DFT results

Crystal; Symmetry; Case; Method; H–N bond length at the defect [Å]; H···N distance from the defect H atom to the nearest acceptor it points toward [Å]
h-BN; P63/mmc; Mg on B's site next to interstitial H, at the measured lattice, charge +1, C1 but nearly Cs symmetry; RPBE; 1.021; 2.195